Simulation summary

crystal & symmetry & system & method & remark & energy relative to the Cm order with 82% unlike pairs [meV/atom] \\
\hline
NiAg2Cu2Ir2 & P1 & P1 order with 68% unlike pairs & r2SCAN+rVV10 & doubtful: it includes the strain energy of another functional's geometry & -25.59 \\